1. GeO7Sc2Si (Cm), (001) biaxial strain, ε = -1.5%: DFT (PBEsol) mean atomic volume 11.8 A^3/atom
2. GeSc2Te4 (I-4m2): MACE-MPA-0 (machine-learned potential) lowest q = 0 optical phonon frequency ν_opt (minus sign if imaginary) -42.93 cm^-1
3. fcc gold, at a pressure of 4 GPa: r2SCAN meta-GGA electronic DOS in a window of about ±0.2 eV centered on the Fermi energy 0.267 states/eV per atom, ⟨vF⟩ 14.36 10⁵ m/s
4. V2S5 (I4/mmm): PET-OMat-S (machine-learned potential) ΔHf -0.32 eV/atom
5. Ge4Si3Sn (P-4m2): MACE-MPA-0 (machine-learned potential) mean atomic volume 23.3 A^3/atom
6. GeHfO6SnZr (R3m): MACE-MPA-0 (machine-learned potential) Voigt–Reuss–Hill shear modulus 41.14 GPa, Hill-averaged Young's modulus 110.0 GPa, second-order elastic constant C11 215.5 GPa, second-order elastic constant C12 111.1 GPa, second-order elastic constant C13 68.45 GPa, second-order elastic constant C33 134.9 GPa
7. Hg3SeTe2 (P-3m1): DFT (PBEsol) ΔHf -0.07 eV/atom
8. Cu2InAlO4 (P-3m1), +2.4% uniaxial strain along [1-100]: DFT (PBE) a 3.160 Å, unit cell dimension c 11.60 Å, density 5.602 g/cc, ⟨dNN⟩ 1.914 Å, smallest first-neighbour distance of oxygen 1.857 Å, longest center-to-vertex distance in the O coordination polyhedron 2.067 Å